| crystal | system | functional | mean in-plane stress, positive in tension [N/m] |
|---|---|---|---|
| PtTe$_2$ (platinum ditelluride) | 2D sheet, +4% biaxial strain in its plane | DFT-PBEsol | 3.117 |